HSE06 ΔSCF on r²SCAN+rVV10 geometries predicts that a Ga atom (in CH5GaN; bonded to N and C, and to 2 N of the surface) of the adsorbed product of the step N-GaMe2* + NH3 → N-GaMe(NH2)* + CH4 (earlier: GaMe3 binds at N-H and loses Me as CH4) on GaN(10-10) with coadsorbed NH2 and H, one on each first-layer Ga and N atom, respectively (coverage 1.01 per nm²) (remark: its lab check passed, but had no case like this; the product may have lower forms) has an E_B(Ga 2p3/2) − E_B(substrate Ga 2p3/2) of 0.05 eV.
HSE06 ΔSCF on r²SCAN+rVV10 geometries gives a surface Ga atom (bonded to 3 O, and to N of the adsorbate; 1.0 Å below the adsorbate-free surface's top heavy atom) beside reacted Zr(NEtMe)4 (turned into C12H33N4Zr (with H from the slab, on Ga and O)) on a-InGaZnO4 (6.9 OH/nm²) (coverage 0.43 per nm²) (remark: its lab check passed, but had no case like this; one small patch, and a learned potential made the glass; the surface is metastable, as it has a lower form; other products may be lower) an E_B(Ga 2p3/2) − E_B(substrate Ga 2p3/2) of 0.10 eV.
HSE06 ΔSCF on r²SCAN+rVV10 geometries gives a surface Ga atom (bonded to 4 O; 0.1 Å below the adsorbate-free surface's top heavy atom; one of 2 alike) beside reacted B2H6 (split into B2H5 (on O) and H (on Ga)) on bare β-Ga2O3(010) (coverage 0.73 per nm²) (remark: its lab check passed, but had no case like this; the surface is metastable, as it has a lower form; other products may be lower) an E_B(Ga 2p3/2) − E_B(substrate Ga 2p3/2) of 0.12 eV.